Computed values

BaSrHgAs₂ (space group P3m1)
functional: LAK
remark: doubtful
density of states within about 0.2 eV of the Fermi energy: 0.066 states/eV per atom

Pd2CoNiO4 (space group P2/m), -4.5% uniaxial strain along [001], other dimensions held
functional: DFT-PBEsol
density of states within about 0.2 eV of the Fermi energy: 0.500 states/eV per atom
spin polarization P close to the Fermi level: 56.27 %
max. atomic spin moment m_s: 0.601 μB
energy relative to the unstrained structure: 37.67 meV atom⁻¹
uniaxial stress (tension positive): -26.91 GPa

Nb₃Si (space group Pm3̄m), keeping the Nb₃Ge lattice
functional: DFT-r2SCAN
remark: doubtful
density of states within about 0.2 eV of the Fermi energy: 0.897 states/eV per atom
mean Fermi velocity ⟨v_F⟩: 3.050 10⁵ m/s

Cd₃BN₃ (space group P4/mmm), uniaxial ε_[100] = +2%, ε_⊥ = 0
functional: rev-vdW-DF2
density of states within about 0.2 eV of the Fermi energy: 0.085 states/eV per atom

BaCr2Bi2O (space group P4/mmm)
functional: LAK
density of states within about 0.2 eV of the Fermi energy: 0.247 states/eV per atom
spin polarization P close to the Fermi level: 89.72 %
max. atomic spin moment m_s: 3.385 μB

AuTlSe2 (space group I-4m2), +1% biaxial strain in the (001) plane
functional: LAK
density of states within about 0.2 eV of the Fermi energy: 0.736 states/eV per atom
mean Fermi velocity ⟨v_F⟩: 3.814 10⁵ m/s

SrFePt (space group Imma), ε_[100] = -1.2%, uniaxial
functional: DFT-PBEsol
density of states within about 0.2 eV of the Fermi energy: 0.758 states/eV per atom
spin polarization P close to the Fermi level: -47.61 %
max. atomic spin moment m_s: 2.615 μB
energy relative to the unstrained structure: 0.787 meV atom⁻¹
uniaxial stress (tension positive): -1.295 GPa

Fe₃CoMn₃ (space group Cm), biaxially strained by +1% in the (100) plane, cell otherwise fixed
functional: DFT-PBEsol
remark: doubtful
density of states within about 0.2 eV of the Fermi energy: 1.590 states/eV per atom
energy relative to the unstrained structure: 4.421 meV atom⁻¹
average in-plane stress (tensile positive): 6.834 GPa

Y₃Ti₃Al₂C₂ (space group P4mm)
functional: DFT-PBE
density of states within about 0.2 eV of the Fermi energy: 0.709 states/eV per atom

SnPtTe₄ (space group P3m1)
functional: r2SCAN+D3(BJ)
density of states within about 0.2 eV of the Fermi energy: 0.323 states/eV per atom

ordered Ni₃Ge₀.₅Si₀.₅ (space group P4/mmm), biaxial ε_∥ = +2%, (001) plane
functional: DFT (LDA)
remark: doubtful: the average over energy may be far from the value at the Fermi level itself, and can even change the other way
density of states within about 0.2 eV of the Fermi energy: 0.464 states/eV per atom

Ca₂WReO₆ (space group Fm3̄m)
functional: SCAN
density of states within about 0.2 eV of the Fermi energy: 0.296 states/eV per atom